## clean TiN(100), surface N atom (bonded to 5 Ti, and to Hf of the adsorbate; level with the adsorbate-free surface's top heavy atom) beside intact adsorbed Hf(OMe)4, coverage 0.86 × 10¹⁴ cm⁻²
r²SCAN+rVV10 results
shortest N-Ti bond distance: 2.09 angstrom
length of the longest nitrogen–titanium bond: 2.24 angstrom
bond length between surface N and adsorbate Hf: 1.98 angstrom